W2P [I4/mcm] by PET-OMat-S (machine-learned potential) -> mean atomic volume 14 Å^3/atom
NbRuZr [I4mm, #107] by DFT (r2SCAN) -> DOS near EF (about ±0.2 eV) 0.388 states/eV per atom, average Fermi velocity 6.022 10⁵ m/s
AuGeLaZn2 [I4mm, #107] by OFR2 -> DOS near EF (about ±0.2 eV) 0.409 states/eV per atom
IrN2 [P21/c, #14], (010) biaxial strain, ε = +1.2% by CHGNet 0.3.0 (machine-learned potential) (remark: doubtful) -> min. optical phonon freq. at Γ (imag. as negative) 81.90 cm-1